{"formula": "Co2Ni2GeSi3", "sg": "Pm", "case": "-4.5% biaxial strain in the (100) plane", "xc": "GFN1-xTB (tight binding)", "elastic strain energy [meV per atom]": 21.50, "mean in-plane normal stress in the tension-positive convention [GPa]": -6.405}
{"formula": "MgO₄Pb₃", "sg": "No. 107", "case": "+1.5% (001) biaxial strain", "xc": "rev-vdW-DF2", "elastic strain energy [meV per atom]": 3.104, "mean in-plane normal stress in the tension-positive convention [GPa]": 1.704}
{"formula": "GeNi₂Si", "sg": "No. 11", "case": "uniaxial [010] strain of +2%", "xc": "SevenNet-0 (machine-learned potential)", "elastic strain energy [meV per atom]": 0.628, "uniaxial tensile stress (negative in compression) [GPa]": 0.812}
{"formula": "C₄NbTa₂V", "sg": "No. 25", "case": "uniaxial [100] strain of -1.5%", "xc": "r2SCAN+rVV10", "elastic strain energy [meV per atom]": 4.003, "uniaxial tensile stress (negative in compression) [GPa]": -7.634}